{"formula": "tetragonal NbCo₃Al₂ (110)", "sg": "No. 123", "case": "film thickness 7.8 Å", "xc": "r2SCAN", "density of states within about 0.2 eV of the Fermi level [states/eV per atom]": 0.882}
{"formula": "cubic YRhSb", "sg": "No. 216", "xc": "r2SCAN", "density of states within about 0.2 eV of the Fermi level [states/eV per atom]": 0.962, "mean Fermi velocity [10⁵ m/s]": 3.562}
{"formula": "Sr2MgAu", "sg": "P4/mmm", "case": "(110) surface, 16.1 Å film", "xc": "LDA", "density of states within about 0.2 eV of the Fermi level [states/eV per atom]": 0.788}
{"formula": "SrRh2Sn2", "sg": "I4/mmm", "case": "(100) surface, 4.4 Å film", "xc": "HSE06", "remark": "doubtful", "density of states within about 0.2 eV of the Fermi level [states/eV per atom]": 0.540}
{"formula": "orthorhombic Sc₂Co₂Si", "sg": "No. 71", "xc": "LDA", "density of states within about 0.2 eV of the Fermi level [states/eV per atom]": 0.932}
{"formula": "rhombohedral La₄In₃ (112̄0)", "sg": "No. 148", "case": "film thickness 14.6 Å", "xc": "r²SCAN+SOC", "density of states within about 0.2 eV of the Fermi level [states/eV per atom]": 0.843}
{"formula": "tetragonal YScSb (100)", "sg": "No. 129", "case": "film thickness 10.7 Å", "xc": "LDA", "density of states within about 0.2 eV of the Fermi level [states/eV per atom]": 1.221}
{"formula": "RbKN4", "sg": "C2/m", "xc": "r2SCAN", "density of states within about 0.2 eV of the Fermi level [states/eV per atom]": 0.579}
{"formula": "tetragonal VCo₄Ga₃ (100)", "sg": "No. 139", "case": "film thickness 8.0 Å", "xc": "PBEsol", "density of states within about 0.2 eV of the Fermi level [states/eV per atom]": 0.668, "largest spin moment on one atom [μB]": 0.000}
{"formula": "tetragonal Ta₄MoC₄ (100)", "sg": "No. 87", "case": "film thickness 10.4 Å", "xc": "HSE06", "density of states within about 0.2 eV of the Fermi level [states/eV per atom]": 0.332}
{"formula": "tetragonal Ti₄Fe", "sg": "No. 87", "xc": "PBEsol", "density of states within about 0.2 eV of the Fermi level [states/eV per atom]": 1.298, "shear modulus (Hill average) [GPa]": 53.87, "Young's modulus (Hill average) [GPa]": 143.1, "elastic constant C11 [GPa]": 211.5, "elastic constant C12 [GPa]": 107.7, "elastic constant C13 [GPa]": 92.37}
{"formula": "tetragonal FeCoPt₄Ni₄", "sg": "No. 99", "xc": "HISS", "density of states within about 0.2 eV of the Fermi level [states/eV per atom]": 0.333, "spin polarisation near the Fermi level [%]": -39.00, "largest spin moment on one atom [μB]": 3.443}
{"formula": "hcp Ca", "sg": "P63/mmc", "case": "(0001) surface, 9.6 Å film", "xc": "HSE06", "remark": "doubtful", "density of states within about 0.2 eV of the Fermi level [states/eV per atom]": 1.154}
{"formula": "tetragonal Ta₂TiO₆ (001)", "sg": "No. 136", "case": "film thickness 13.3 Å", "xc": "r²SCAN+rVV10", "density of states within about 0.2 eV of the Fermi level [states/eV per atom]": 0.265, "spin polarisation near the Fermi level [%]": 83.89, "largest spin moment on one atom [μB]": 0.630}
{"formula": "cubic MgPtAgGa (110)", "sg": "No. 216", "case": "film thickness 11.1 Å", "xc": "r²SCAN+SOC", "density of states within about 0.2 eV of the Fermi level [states/eV per atom]": 0.325}
{"formula": "rhombohedral Zr₃NbS₈", "sg": "No. 166", "case": "freestanding sheet, layer count 1", "xc": "v2-sregTM", "density of states within about 0.2 eV of the Fermi level [states/eV per atom]": 0.440}
{"formula": "NiGeP3", "sg": "Cc", "case": "(010) surface, 5.3 Å film", "xc": "r²SCAN+rVV10", "density of states within about 0.2 eV of the Fermi level [states/eV per atom]": 0.533}
{"formula": "trigonal Rh₂Pd (0001)", "sg": "No. 164", "case": "film thickness 6.6 Å", "xc": "r2SCAN", "density of states within about 0.2 eV of the Fermi level [states/eV per atom]": 2.275}
{"formula": "rhombohedral La₂RuSi (112̄0)", "sg": "No. 160", "case": "film thickness 10.4 Å", "xc": "LDA", "density of states within about 0.2 eV of the Fermi level [states/eV per atom]": 1.036}
{"formula": "tetragonal Ag₄Al (110)", "sg": "No. 87", "case": "film thickness 13.5 Å", "xc": "LDA", "density of states within about 0.2 eV of the Fermi level [states/eV per atom]": 0.326}
{"formula": "Fe3Co2Pt4Ni", "sg": "Pmm2", "case": "(110) surface, 6.4 Å film", "xc": "HSE12s", "density of states within about 0.2 eV of the Fermi level [states/eV per atom]": 0.288, "spin polarisation near the Fermi level [%]": -8.70, "largest spin moment on one atom [μB]": 3.671}
{"formula": "tetragonal Nb₅Mo₄Al", "sg": "No. 123", "xc": "r²SCAN+SOC", "density of states within about 0.2 eV of the Fermi level [states/eV per atom]": 0.524}
{"formula": "tetragonal RhNi₂Al₃", "sg": "No. 123", "xc": "HSE06", "density of states within about 0.2 eV of the Fermi level [states/eV per atom]": 0.278}
{"formula": "tetragonal Pd₄Ag₃Ga", "sg": "No. 139", "xc": "HSE06", "density of states within about 0.2 eV of the Fermi level [states/eV per atom]": 0.211}